crystal; system; theory; remark; result
hydroxyl-covered monoclinic ZrO2(001) with a bridging OH density of 7.5 × 10¹⁴ cm⁻²; "C atom (in C7H11HfN; bonded to H, 2 C and Hf; one of 5 alike) of the adsorbed product of the step O-H* + O-Hf(C5H5)(NMe2)2* → (O)2Hf(C5H5)(NMe2)* + HNMe2 (earlier: HfCp(NMe2)3 binds at O-H and loses NMe2 as HNMe2), coverage 0.93 × 10¹⁴ cm⁻²"; PBEsol ΔSCF on r²SCAN+rVV10 geometries; "its lab check passed, but had no case like this; the product may have lower forms"; core-level C 1s binding energy (from the vacuum level of the adsorbate-free surface, calibrated to one measured line) 289.70 eV
bare (1-102) surface of α-Al2O3; "C atom (bonded to H, N and C; one of 2 alike) of intact adsorbed pyridine, coverage 0.82 × 10¹⁴ cm⁻²"; PBEsol ΔSCF on r²SCAN+rVV10 geometries; less sure, as electrons probably drifted into a level that the hole pulls down; core-level C 1s binding energy (from the vacuum level of the adsorbate-free surface, calibrated to one measured line) 291.59 eV
bare m-HfO2(-111) surface; "C atom (in C3H9OSi; bonded to 3 H and Si; C-Si 1.88 Å) of reacted SiMe3(OH) (split into C3H9OSi (on Hf) and H (on O)), coverage 0.76 × 10¹⁴ cm⁻²"; r²SCAN ΔSCF on r²SCAN+rVV10 geometries; "its lab check passed, but had no case like this; other products may be lower"; core-level C 1s binding energy (from the vacuum level of the adsorbate-free surface, calibrated to one measured line) 289.02 eV
OH-terminated α-cristobalite SiO2(101) bearing 4.9 single Si–OH groups per square nanometer; "C atom (in C7H9MgO3; bonded to H and 2 C; C-C 1.37 to 1.50 Å) of the adsorbed product of the step O-Mg(EtCp)* + O3 → O-Mg(EtCpO3)* (earlier: Mg(EtCp)2 binds at O-H and loses EtCp as EtCpH), coverage 0.61 × 10¹⁴ cm⁻²"; r²SCAN ΔSCF on r²SCAN+rVV10 geometries; "its lab check passed, but had no case like this; the product may have lower forms"; core-level C 1s binding energy (from the vacuum level of the adsorbate-free surface, calibrated to one measured line) 288.97 eV
ruthenium (0001) bearing a complete H adlayer in the fcc positions; "C atom (in a molecule with no bond to the surface; bonded to 3 H and N; one of 2 alike) of intact adsorbed SiMe3(NMe2), coverage 0.99 × 10¹⁴ cm⁻²"; r²SCAN ΔSCF on r²SCAN+rVV10 geometries; its lab check passed, but had no case like this; core-level C 1s binding energy (from the Fermi level, calibrated to one measured line) 285.05 eV
pristine Cu(111); "C atom (bonded to 2 H, N and C; one of 4 alike) of intact adsorbed SiH2(NEt2)2, coverage 0.67 × 10¹⁴ cm⁻²"; r²SCAN ΔSCF on r²SCAN+rVV10 geometries; its lab check passed, but had no case like this; core-level C 1s binding energy (from the Fermi level, calibrated to one measured line) 285.90 eV